{"formula": "Ag2CdSiTe3Se", "sg": "Cm, No. 8", "xc": "DFT-HSE06", "theoretical E_g [eV]": 1.1}